Crystal & Space group & Case & Functional & Remark & Result \\
\hline
diamond cubic Si & Fd-3m & Au on Si's site next to interstitial Fe, in its lowest form at each charge & DD-r2SCAN & the spin is unsure & charge-state -1 relaxation volume, Fermi level pinned to the valence band edge 7.7 Å3; relaxation volume ΔV$_{rel}$ of the -1 charge state, Fermi energy at the conduction band edge 10.4 Å3; (dE_f/dε_∥)_min over orientations, (001) biaxial strain, tension positive, q = -1, E$_F$ = E$_{VBM}$ -68 meV/%; max. slope of formation energy vs. (001) biaxial tensile strain across orientational variants of the defect, q = -1, E$_F$ = VBM -44 meV/%; lowest slope of formation energy vs. tensile strain among defect orientations, uniaxial stress along [110], charge -1, Fermi level at the valence band maximum -44 meV/%; upper limit over orientations of the formation energy vs. tensile strain slope, uniaxial stress along [110], charge -1, Fermi energy at the valence band edge 3 meV/% \\
θ-Al2O3 & C2/m & Ga on Al's site next to Si on Al's site, in its lowest form at each charge & DFT (r2SCAN) & not checked against measurements & charge-state -1 relaxation volume, Fermi level pinned to the valence band edge 6.6 Å3; relaxation volume ΔV$_{rel}$ of the -1 charge state, Fermi energy at the conduction band edge -0.6 Å3; dΔE_f/dε for (001) in-plane biaxial strain (positive in tension), q = -1, ε$_F$ = 0 at the VBM -67 meV/%; strain derivative of the defect formation energy under uniaxial tension along [100], charge state -1, Fermi level at the VBM -90 meV/% \\
monoclinic HfO2 & P21/c & La on Hf's site next to Nb on Hf's site, in its lowest form at each charge & DD-r2SCAN & not checked against measurements & charge-state +1 relaxation volume, Fermi level pinned to the valence band edge 9.7 Å3; relaxation volume ΔV$_{rel}$ of the +1 charge state, Fermi energy at the conduction band edge 11.0 Å3 \\
3C-SiC & - & Au replacing Si (Au$_{Si}$), most favourable atomic arrangement for each defect charge & DD-r2SCAN & the spin is unsure; not checked against measurements & charge-state +1 relaxation volume, Fermi level pinned to the valence band edge 8.1 Å3; relaxation volume ΔV$_{rel}$ of the +1 charge state, Fermi energy at the conduction band edge 7.8 Å3; dΔE_f/dε for (001) in-plane biaxial strain (positive in tension), q = +1, ε$_F$ = 0 at the VBM -159 meV/%; lowest slope of formation energy vs. tensile strain among defect orientations, uniaxial stress along [110], charge +1, Fermi level at the valence band maximum -108 meV/%; upper limit over orientations of the formation energy vs. tensile strain slope, uniaxial stress along [110], charge +1, Fermi energy at the valence band edge -61 meV/% \\
GaN & - & Zn-F pair (Zn$_{Ga}$–F$_{N}$), most favourable atomic arrangement for each defect charge & DD-r2SCAN & not checked against measurements & charge-state +1 relaxation volume, Fermi level pinned to the valence band edge 6.1 Å3; relaxation volume ΔV$_{rel}$ of the +1 charge state, Fermi energy at the conduction band edge 12.2 Å3; dΔE_f/dε for (001) in-plane biaxial strain (positive in tension), q = +1, ε$_F$ = 0 at the VBM -155 meV/%; strain derivative of the defect formation energy under uniaxial tension along [100], charge state +1, Fermi level at the VBM -52 meV/% \\
zinc-blende InP & F-43m & interstitial Ar, in the lowest form on its migration path & DFT (PBEsol) & a rival form or path lies close; the same calculation in r2SCAN missed its lab check & relaxation volume in charge state 0 24.5 Å3 \\